Crystal  Space group  System  Functional  Result
BiSbS3  -  nanosheet  LDA  ionization energy 6.08 eV
antifluorite Na2O  -  shear strain of +3% between the [001] and [110] directions  LDA  energy relative to the unstrained cell 1.123 meV/atom; shear stress 0.903 GPa
SrZrO3  Imma, no. 74  -  HSE06  computed smallest direct gap 5.362 eV
Ga2InN3  R3, no. 146  -  mBJ  hole mass (harmonic mean over directions) 0.536 m_e